compound & system & functional & remark & result \\
\hline
amorphous SiO2 with 4.1 OH per nm² & band of the umbrella of CH3 bonded to N (mixed with the antisymmetric deformation of CH3 bonded to N; 4 modes per cell) at the reacting site before the step O-H* + O-Hf(C5H5)(NMe2)2* → (O)2Hf(C5H5)(NMe2)* + HNMe2 (earlier: HfCp(NMe2)3 binds at O-H and loses NMe2 as HNMe2), 1.5 nm² cell & GGA-PBEsol & not checked against measurements; one small patch, and a learned potential made the glass & out-of-plane IR intensity per cell 4.3 km/mol \\
adsorbate-free Si(001)-(2x1) & band of the twist of SiH2 bonded to Cl and Si (one mode per cell) at the reacting site after the step SiH3Cl(g) → SiH2Cl* + H* (at the two atoms of one dimer (bare Si and bare Si)), cell area 2.4 nm² & rev-vdW-DF2 & not checked against measurements; the product may have lower forms & out-of-plane IR intensity per cell 0.7 km/mol \\
hydroxylated α-Al$_2$O$_3$(0001) with a bridging OH density of 15.3 nm⁻² & band of the bend of OH bonded to two Al and Hf (mixed with the rock of CH3 bonded to O; the highest in wavenumber of 3 such; one mode per cell) at the reacting site after the step O-H* + Hf(MeCp)2Me(OMe) → O-Hf(MeCp)2(OMe)* + CH4, cell area 1.4 nm² & rev-vdW-DF2 & not checked against measurements; the product may have lower forms & out-of-plane IR intensity per cell 6.8 km/mol \\
amorphous Si$_2$N$_2$O at surface coverages of 1.7 nm⁻² for NH$_2$, 3.4 nm⁻² for OH and 3.4 nm⁻² for NH & band of the rock of NH2 bonded to Si (mixed with the bend of OH bonded to Si; the lower in wavenumber of 2 such; one mode per cell), cell area 1.2 nm² & GGA-PBEsol & not checked against measurements; one small patch, and a learned potential made the glass & out-of-plane IR intensity per cell 16 km/mol \\
fluorinated wurtzite ZnO(10-10), with 11.9 F per nm² & band of the antisymmetric Zn-F stretch of F bonded to three Zn (mixed with the skeletal bend at Zn bonded to four F and O; skeletal bend at Zn bonded to two F and two O; 12 modes per cell), cell area 1.3 nm² & r2SCAN+rVV10 & not checked against measurements; less sure, as it couples to atoms that were held & out-of-plane IR intensity per cell 17 km/mol \\
(10$\bar{1}$0) surface of AlN with one NH$_2$ group bonded to each outermost aluminum and one hydrogen atom to each outermost nitrogen & band of the rock of NH2 bonded to Al (mixed with the wag of NH2 bonded to Al; the lower in wavenumber of 2 such; 4 modes per cell) at the reacting site after the step N-H* + HfCl4 → N-HfCl3* + HCl, cell area 0.9 nm² & GGA-PBEsol & not checked against measurements; the product may have lower forms; less sure, as it couples to atoms that were held & out-of-plane IR intensity per cell 2.9 km/mol \\
bare Ru(0001) & band of the up-and-down vibration of H bonded to three Ru (one mode per cell) at the reacting site after the step N2H4 → NHNH2* + H* (N2H4 dissociates at a bond to H), 1.0 nm² cell & GGA-PBEsol & not checked against measurements; the product may have lower forms & out-of-plane IR intensity per cell 0.2 km/mol \\
clean Si0.75Ge0.25(001)-2×1 & band of the Si-H stretch of SiH bonded to two Cl and Si (one mode per cell) at the reacting site after the step SiH2Cl2(g) → SiHCl2* + H* (at the two atoms of one dimer (bare Si and bare Si)), cell area 2.4 nm² & GGA-PBEsol & not checked against measurements; the product may have lower forms & out-of-plane IR intensity per cell 0.6 km/mol \\
clean Si0.5Ge0.5(001)-2×1 & band of the symmetric Ge-H stretch of GeH3 bonded to Si (one mode per cell) at the reacting site after the step GeH4(g) → GeH3* + H* (at the two atoms of one dimer (bare Si and bare Si)), 2.5 nm² cell & rev-vdW-DF2 & not checked against measurements; the product may have lower forms & out-of-plane IR intensity per cell 18 km/mol \\
hydroxylated ($\bar{1}$11)-oriented monoclinic HfO$_2$ surface with 2.3 × 10¹⁴ terminal and 2.3 × 10¹⁴ bridging OH per cm² & band of the bend of OH bonded to two Hf (the 2nd highest in wavenumber of 3 such; one mode per cell) at the reacting site after the step OH* + EtSH → SEt* + H2O, cell area 1.3 nm² & GGA-PBEsol & not checked against measurements; the product may have lower forms & out-of-plane IR intensity per cell 15 km/mol \\
(0001)-oriented β-Si$_3$N$_4$ with 6.0 NH$_2$ and 6.0 NH surface species per nm² & band of the N-H stretch of hydrogen-bonded NH2 bonded to two Si (the higher in wavenumber of 2 such; one mode per cell) at the reacting site after the step N-H* + MoF6 → N-MoF5* + HF, cell area 1.5 nm² & r2SCAN+rVV10 & not checked against measurements; the product may have lower forms & out-of-plane IR intensity per cell 140 km/mol \\
otherwise H-covered Ge(001)-2×1, with its top layer of Si & band of the Si-H stretch of SiH2 bonded to two Ge (the higher in wavenumber of 2 such; one mode per cell) at the reacting site before the step Cl* + H* → HCl(g) (with both atoms from the first of two neighbouring top atoms that aren't dimerised (SiH-Cl and SiH-H); each site atom also has an outer H), 2.6 nm² cell & GGA-PBEsol & not checked against measurements; rough, from few k-points & infrared band strength per cell, summed over the two in-plane axes 17 km/mol \\